baddeleyite-type HfO2, native Hf interstitial, charge -1, spin 1/2, about C1 symmetry, nucleus: Hf with 6 O at 2.11 to 2.50 Å and 3 Hf at 2.61 to 2.84 Å, part of the defect and with the most spin by HSE06 (remark: hardly checked against measurements for such a metal; the orbital term is left out, and may be large; the isotropic part lacks core polarization) -> isotropic component of the ¹⁷⁷Hf hyperfine tensor 139 MHz, ¹⁷⁷Hf dipolar HFC A_dip (A∥ = A_iso + 2A_dip) 29.0 MHz